Calculated properties

clean InAs (111)B substrate with the (2×2) surface structure, neutral P atom on As's site, slab model with a 1.92 nm² lateral cell by HSE06-D3(BJ)//r²SCAN+rVV10 (remark: r2SCAN+rVV10 missed its lab check) -> segregation energy from the fifth atomic layer to an adatom's place (negative if favourable) 0.11 eV, segregation energy from the fifth atomic layer to the top atomic layer (a site that bears an adatom) (negative if favourable) 0.01 eV, segregation energy from the fifth atomic layer to the top atomic layer (a threefold site) (negative if favourable) 0.17 eV, segregation energy from the fifth atomic layer to the third atomic layer (negative if favourable) -0.07 eV